Simulation summary

Crystal & Space group & Case & Method & Remark & Electron affinity χ [eV] \\
\hline
CrKO$_{2}$ & P6$_{3}$/mmc, no. 194 & (11$\bar{2}$0) facet, t$_{film}$ = 6.1 Å & DFT-r2SCAN & not the ground state & 1.0 \\
BiInS$_{2}$ & P2$_{1}$/m, no. 11 & (010) facet, t$_{film}$ = 11.1 Å & DFT-r2SCAN & - & 4.6 \\
SrNaAs & F$\bar{4}$3m, no. 216 & (110) facet, t$_{film}$ = 15.1 Å & DFT-r2SCAN & - & 2.4 \\
Al$_{3}$BP$_{3}$As & Pmm2, no. 25 & (010) facet, t$_{film}$ = 9.3 Å & N12-SX & - & 4.6 \\
GaCd$_{2}$AgO$_{4}$ & I$\bar{4}$2m, no. 121 & (100) facet, t$_{film}$ = 12.8 Å & DFT-r2SCAN & - & 6.3 \\
UBi2O6 & P-3m1 & (11-20) surface, 7.7 Å film & r2SCAN+D4 & - & 3.7 \\
PdCs$_{2}$S$_{2}$ & Immm, no. 71 & (010) facet, t$_{film}$ = 14.7 Å & DFT-PBEsol & - & 3.0 \\
Lu$_{2}$Te$_{3}$ & R$\bar{3}$, no. 148 & (11$\bar{2}$0) facet, t$_{film}$ = 7.3 Å & DFT-r2SCAN & - & 3.8 \\
Cs2CaClI3 & Immm & (010) surface, 15.1 Å film & HSEsol & - & 1.6 \\
BaSr2CrF8 & P-1 & (110) surface, 3.5 Å film & DFT-PBEsol & - & 2.5 \\
Hg$_{2}$CdS$_{3}$ & Cmc2$_{1}$, no. 36 & (100) facet, t$_{film}$ = 6.2 Å & HISS+SOC & - & 3.7 \\
Ba2ThAg2Se5 & C2/m & (100) surface, 12.7 Å film & DFT-HSE06 & - & 2.9 \\